Simulation summary

Compound, Space group, System, Method, r²SCAN adsorption energy E_ads of molecularly adsorbed CH4 [eV]
Ac2NiN, Cmcm, (010) surface, DFT (r2SCAN), -0.11
ZrTi3Si4(112) slab, "Pmmn, #59", -, DFT (r2SCAN), -0.24